DFT results

[HSE] RuBi2O6 (C2/m), substitutional silicon on the bismuth site (Si_Bi) (8-fold site), substitution level 1/8: density of states within about 0.4 eV of the Fermi level = 0.126 states/eV per atom
[GGA-PBEsol] Hf2RuSi2(100) surface (P4/mbm), t_film = 18.8 Å: density of states within about 0.2 eV of the Fermi level = 0.498 states/eV per atom
[HSE] YCuS2(001) surface (P212121), t_film = 6.2 Å: ionization potential = 6.23 eV
[r²SCAN+rVV10] NiTaO4(110) surface (I41md), t_film = 11.6 Å: surface energy = 1.36 J/m2
[HSE] RuCu3Zn4 (P4/mmm), neutral Ru-on-Cu antisite (site 3 of 3), 32-atom cell: density of states within about 0.4 eV of the Fermi level = 0.278 states/eV per atom
[GGA-PBEsol] Zr2TiMo3N6 (P312), substitutional sulfur on the nitrogen site (S_N), substitution level 1/18: density of states within about 0.4 eV of the Fermi level = 0.355 states/eV per atom
[PET-OMat-S (machine-learned potential)] CaMnFeGe2 (I-4m2): volume = 17.1 Å³/atom
[PET-OMAD-S (machine-learned potential)] Sc2SiSe (Cmcm): volume = 18.5 Å³/atom
[r²SCAN+rVV10] Ir2CoNiAl4 (P4/mmm), Ag substituting for Ni, 1 in 4: density of states within about 0.4 eV of the Fermi level = 0.295 states/eV per atom, spin polarisation near the Fermi level = 19.85 %, net spin moment of the cell = 3.34 μB, largest spin moment on one atom = 1.091 μB
[Stillinger-Weber (force field)] CdHg3S4 (P-43m): volume = 25.1 Å³/atom
[r²SCAN+SOC] BaCaZn(101) surface (P4/nmm), t_film = 11.1 Å (remark: doubtful): density of states within about 0.2 eV of the Fermi level = 1.116 states/eV per atom
[r²SCAN] SrPd2In(10-10) surface (P63/mmc), t_film = 11.9 Å: work function = 3.37 eV
[GGA-PBEsol] AgInS2 (R3m), neutral sulfur vacancy (V_S) (6-fold site), 28-atom cell, chemical potentials of the pure elements: formation energy = 1.49 eV
[HSE] NaTaO3 (Cmcm): calculated widest gap near the Fermi level = 3.835 eV, calculated gap between filled and empty levels = 3.835 eV [expt.: NaTaO3 (Pnma): band gap 3.91 eV]
[r²SCAN] K2LaBiSe4 (P2/m): density = 4.888 g/cm³, mean distance to the nearest neighbour = 3.075 Å, lattice constant a = 7.549 Å, lattice constant b = 4.366 Å, lattice constant c = 8.053 Å, β of the conventional cell = 108.3 °
[HSE] TaWCo4(10-10) surface (P63mc), t_film = 12.1 Å: work function = 4.33 eV